Computed values

At the optB88-vdW level, monoclinic AgCoS2 in C2/m, monoclinic shows a maximum zone-centre vibrational frequency of the computational cell of 395.6 cm⁻¹.
At the SevenNet-0 (machine-learned potential) level, orthorhombic Sr2ZnCdC4N8 in Amm2, orthorhombic shows a maximum zone-centre vibrational frequency of the computational cell of 2246 cm⁻¹.
At the DFT (PBEsol) level, orthorhombic RbZnI3 in Cmc2_1, orthorhombic shows a maximum zone-centre vibrational frequency of the computational cell of 195.2 cm⁻¹.
According to HSE06 hybrid DFT, trigonal FePd2Al3 in P-3m1, trigonal (remark: not the ground state; doubtful) has a maximum zone-centre vibrational frequency of the computational cell of 297.3 cm⁻¹ and a formation energy referenced to the Pm-3m phases of FeAl and PdAl of -36.22 meV/atom.
At the Stillinger-Weber (force field) level, monoclinic ordered Zn0.5Cd0.5Se in Cm, monoclinic shows a maximum zone-centre vibrational frequency of the computational cell of 316.4 cm⁻¹.
According to r2SCAN meta-GGA, RbKAu2Se2 in Amm2 has a maximum zone-centre vibrational frequency of the computational cell of 230.2 cm⁻¹.
At the HSE06 hybrid DFT level, orthorhombic BaSrPb2Sb2O in Imm2, orthorhombic shows a maximum zone-centre vibrational frequency of the computational cell of 287.9 cm⁻¹.
At the r2SCAN meta-GGA level, K3TeF in Pm-3m shows a maximum zone-centre vibrational frequency of the computational cell of 220.9 cm⁻¹.